Computed values

As measured, ZnS (cubic, F-43m) has an electronic permittivity of 5.13. As measured, ZnS (phase not stated) has a refractive index of 2.4 (Ag-activated). As measured, ZnS (wurtzite, P63mc) has a size of the birefringence of 0.02. At the GGA-PBE level, 4H-zinc sulphide (initially P63mc, polymorph 1) shows a lowest q = 0 optical phonon frequency ν$_{opt}$ (minus sign if imaginary) of 53.77 cm⁻¹, an average ε$_∞$ of 5.886, a directionally averaged long-wavelength refractive index of 2.426 and a birefringence (n$_e$ − n$_o$) of 0.011.